- otherwise Cl-covered Si(001)-2×1, reaction P(SiH3)3(g) → P(SiH3)2* + SiH3* (dissociative adsorption) at the two atoms of one dimer (bare Si and bare Si), 2.36 nm² cell: transition-state theory on RPBE//r2SCAN+rVV10 (remark: r2SCAN+rVV10 missed its lab check on barriers) log10 of the pseudo-first-order rate constant (s⁻¹) for reaction of a free site with the gas at 1 Torr and 600 °C -4.2, log10 of the pseudo-first-order rate constant (s⁻¹) for reaction of a free site with the gas at 1 Torr and 800 °C -3.6, log10 of the pseudo-first-order rate constant (s⁻¹) for reaction of a free site with the gas at 1 Torr and 1000 °C -3.2
- germanium (100)-(2×1) surface passivated with one SH and one H per dimer, SH groups in a line on one side of the dimer row, reaction S-H* + WF6 → S-WF5* + HF (first ligand exchange), slab model with a 1.28 nm² lateral cell: transition-state theory on HSE06-D3(BJ)//r2SCAN+rVV10 with a ωB97M-V cluster correction (remark: r2SCAN+rVV10 missed its lab check on barriers) log10 of the gas-surface reaction rate in s⁻¹ per free site at a reactant gas pressure of 1 Torr and 100 °C -10.3, log10 of the gas-surface reaction rate in s⁻¹ per free site at a reactant gas pressure of 1 Torr and 200 °C -8.1, log10 of the gas-surface reaction rate in s⁻¹ per free site at a reactant gas pressure of 1 Torr and 300 °C -6.7, log10 of the gas-surface reaction rate in s⁻¹ per free site at a reactant gas pressure of 1 Torr and 400 °C -5.7, base-10 logarithm of the rate constant (s⁻¹) at 100 °C, with the adsorbed state as the initial state -3.7, base-10 logarithm of the rate constant (s⁻¹) at 200 °C, with the adsorbed state as the initial state -0.7
- α-cristobalite SiO2(101) with 4.9 single silanols per nm², reaction O-AlMe2* + H2 → O-AlHMe* + CH4 (co-reactant's ligand exchange; following O-H* + AlMe3 → O-AlMe2* + CH4; the grafted Al is bonded to one O and one OH of the surface), 1.63 nm² cell: transition-state theory on r2SCAN+rVV10 (remark: this method missed its lab check on barriers) log10 of the pseudo-first-order rate constant (s⁻¹) for reaction of a free site with the gas at 1 Torr and 100 °C -17.5, log10 of the pseudo-first-order rate constant (s⁻¹) for reaction of a free site with the gas at 1 Torr and 200 °C -12.8, log10 of the pseudo-first-order rate constant (s⁻¹) for reaction of a free site with the gas at 1 Torr and 300 °C -9.7, log10 of the pseudo-first-order rate constant (s⁻¹) for reaction of a free site with the gas at 1 Torr and 400 °C -7.5
- OH-terminated β-Ga2O3(010) with 5.8 terminal OH/nm² plus 5.8 bridging OH/nm², reaction O-Sn(tBu)(NMe2)2* + H2O → O-Sn(tBu)(NMe2)(OH)* + HNMe2 (co-reactant's ligand exchange; following O-H* + Sn(tBu)(NMe2)3 → O-Sn(tBu)(NMe2)2* + HNMe2; the grafted Sn is bonded to one O and one OH of the surface), slab model with a 1.37 nm² lateral cell: transition-state theory on rev-vdW-DF2//r2SCAN+rVV10 (remark: r2SCAN+rVV10 missed its lab check on barriers; a higher saddle may lie on the way; a lower path may exist; the barrier may be largely the molecule's release from another site) log10 of the gas-surface reaction rate in s⁻¹ per free site at a reactant gas pressure of 1 Torr and 100 °C 1.2, log10 of the gas-surface reaction rate in s⁻¹ per free site at a reactant gas pressure of 1 Torr and 200 °C 1.4, log10 of the gas-surface reaction rate in s⁻¹ per free site at a reactant gas pressure of 1 Torr and 300 °C 1.6, log10 of the gas-surface reaction rate in s⁻¹ per free site at a reactant gas pressure of 1 Torr and 400 °C 1.7, base-10 logarithm of the rate constant (s⁻¹) at 100 °C, with the adsorbed state as the initial state 4.1, base-10 logarithm of the rate constant (s⁻¹) at 200 °C, with the adsorbed state as the initial state 6.1